V₅CAs₃ [No. 193], (101̄0)-oriented surface by DFT (r2SCAN) => surface energy 1.23 J/m²